Task: estimate the HSE06+D3(BJ) result for Zn2Cd2Se2STe (Pmm2) (remark: doubtful: it includes the strain energy of another functional's geometry).
Answer: energy of mixing from Cd4Se2STe and Zn4Se2STe in the Pmm2 structure 15.87 meV/atom